DFT results

wurtzite AlN with Ca on 6.25% of the cation sites and compensating vacancies on 2.08% of the N sites, stress-free, one quasi-random Al45Ca3N47 cell, uniform polarization reversal through the layered hexagonal structure by LDA (remark: the same calculation in r2SCAN+rVV10 missed its lab check; real films switch at far lower fields) → intrinsic coercive field from the maximum slope of the switching path, forward 24.4 MV/cm, ideal coercive field from the steepest point of the switching energy profile, backward 25.2 MV/cm
o-ZrO₂ (Pca2₁, polar), (011)-oriented film under +1% epitaxial (biaxial) strain, coherent switching in which polar and spacer layers interchange by r²SCAN (remark: the same calculation in r2SCAN+rVV10 missed its lab check; real films switch at far lower fields) → intrinsic coercive field from the maximum slope of the switching path, forward 10.0 MV/cm, ideal coercive field from the steepest point of the switching energy profile, backward 9.7 MV/cm
polar orthorhombic (Pca21) Hf0.5Zr0.5O2 with Mg on 3.12% of the cation sites and W on 3.12% of the cation sites, stress-free, one quasi-random Hf15Zr15MgWO64 cell, uniform polarization reversal through the tetragonal structure by LDA (remark: the same calculation in r2SCAN+rVV10 missed its lab check; the tetragonal structure is no minimum here, so the path may pass by others; real films switch at far lower fields) → intrinsic coercive field from the maximum slope of the switching path, forward 13.0 MV/cm, ideal coercive field from the steepest point of the switching energy profile, backward 12.8 MV/cm
polar orthorhombic (Pca21) HfO2 with Y on 6.25% of the cation sites and compensating vacancies on 1.56% of the O sites, (001) film at -3% biaxial strain, one quasi-random Hf30Y2O63 cell, uniform polarization reversal through the tetragonal structure by LDA (remark: the same calculation in r2SCAN+rVV10 missed its lab check; real films switch at far lower fields) → intrinsic coercive field from the maximum slope of the switching path, forward 13.1 MV/cm, ideal coercive field from the steepest point of the switching energy profile, backward 10.9 MV/cm